When Y5Si3Ge (space group #193) is calculated with DFT-PBE, the formation energy is -0.7 eV/atom.